When Al on Ga's site next to a vacancy of Ga in wurtzite GaN (P63mc) (charge -2, spin 1/2, about C1 symmetry, nucleus: Ga with 4 N at 1.92 to 1.96 Å, 1.92 Å from the atom with the most spin) is calculated with PBEsol on HSE06 geometries (remark: the isotropic part lacks core polarization), the gallium-69 contact hyperfine constant is -77.0 MHz and the Ga-69 dipolar hyperfine constant A_dip (A∥ = A_iso + 2A_dip) is 1.13 MHz.